Ta substituting for W in tetragonal Na₂O₄W (space group I4₁/amd, tetragonal) (1 in 4) was studied in DFT-PBEsol, where its computed largest gap near EF equals 4.719 eV and its computed occupied-unoccupied gap equals 0.000 eV.
Within DFT-r2SCAN, S substituting for Se (site 1 of 4) in triclinic Pt₅Se₈Te₂ (space group P1̄, triclinic) (1 in 16) is found to have a D(E) averaged from about 0.4 eV below to about 0.4 eV above EF of 0.249 states/eV per atom.